Simulation summary

When As4 Li1 Mg1 Y3 (R3m, #160) is calculated with r2SCAN with spin-orbit coupling, the energy gap from the r2SCAN meta-GGA with spin-orbit interaction is 0.00 eV.

When Bi2Sb2C3H6Te5Cl2 (P1) is calculated with r2SCAN with spin-orbit coupling, the energy gap from the r2SCAN meta-GGA with spin-orbit interaction is 0.19 eV.